Simulation summary

Calculations on ordered ZnS0.6Se0.4 (space group R3m, no. 160) with GGA-PBEsol yield a V/N of 20.4 Å³ per atom.